With PBEsol on HSE06 geometries, we obtain for hafnium-site boron in monoclinic hafnium(IV) oxide (No. 14) (charge +1, spin 1, about C1 symmetry, nucleus: Hf with 7 O at 2.02 to 2.34 Å, 4.03 Å from the atom with the most spin) (remark: a lower, rearranged state exists; the isotropic part lacks core polarization) a ¹⁷⁷Hf Fermi contact hyperfine interaction of -12.5 MHz and a ¹⁷⁷Hf anisotropic hyperfine parameter b (A∥ = a + 2b) of 0.94 MHz.